With GGA-PBEsol, we obtain for MoCu3 (P-6m2) a mean atomic volume of 12.6 Å³/atom.